crystal; case; method; energy of mixing from W2MoS4Se2 and W2MoTe4Se2 as such sheets [meV/atom]
MoS2Se2Te2W2; freestanding sheet; DFT (PBEsol); 2.664